DFT results

PBEsol on HSE06 geometries predicts that Si on Hf's site next to Si on Hf's site in monoclinic HfO2 (space group P21/c) (charge +1, spin 1/2, about C1 symmetry, nucleus: O with 3 Hf at 2.02 to 2.17 Å, 4.8 Å from the atom with the most spin) has a ¹⁷O hyperfine coupling (Axx + Ayy + Azz)/3 of -3.60 MHz, a uniaxial hyperfine constant b of the oxygen-17 nucleus (A∥ = a + 2b) of -5.12 MHz and a Voronoi spin population of the atom of 0.032 electrons.

PBEsol on HSE06 geometries gives the O–La complex (Oᵢ–La_{Al}) in sapphire (aluminum oxide) (charge +1, spin 1/2, about C1 symmetry, nucleus: O with 3 Al at 1.81 to 1.93 Å and 1 La at 2.16 Å, 2.4 Å from the atom with the most spin) a ¹⁷O hyperfine coupling (Axx + Ayy + Azz)/3 of -3.31 MHz, a uniaxial hyperfine constant b of the oxygen-17 nucleus (A∥ = a + 2b) of -6.26 MHz, a ¹⁷O NQCC of 2.96 MHz and a Voronoi spin population of the atom of 0.035 electrons.